Formula  Space group  Case  expt.  Functional  Remark  Result
chalcopyrite CdGeAs2  I-42d  -  -  G0W0@r²SCAN (with r²SCAN's spin-orbit coupling added)  -  smallest direct bandgap in single-shot GW (G₀W₀) with spin–orbit effects 0.37 eV; calculated difference between the direct and fundamental band gaps (G0W0+SOC) 0.00 eV
Ba3Y2O6  I4/mmm  (103)-oriented surface  -  DFT-r2SCAN  -  specific surface energy 0.8 J/m2
Sc2MgH2  I4/mmm  -  -  DFT-r2SCAN  -  magnetic moment per atom 0.0 μB/atom
CuMnCl3  R-3  -  -  r²SCAN+U  the magnetic order is undecided  magnetic moment per atom 0.0 μB/atom
FeO  C2/c  -  FeO (cubic, Fm-3m): density = 5700 kg/m³ (298 K)  DFT-HSE06  -  calculated direct band gap 2.40 eV; volumetric mass density 5.85 g/cm3; decomposition energy ΔEd (compound minus competing phases) -2 meV per atom
Ti2PdCu2  Immm  -  -  DFT-r2SCAN  -  magnetic moment per atom 0.0 μB/atom
Au2GeSeS2  Cmc2_1  -  -  DFT-HSE06  -  calculated band gap 1.8 eV
BaPtH6  R-3m  -  -  DFT-r2SCAN  -  reaction energy for H2 evolution 0.47 eV per molecule; mass loss as H2 in the first decomposition step 0.60 %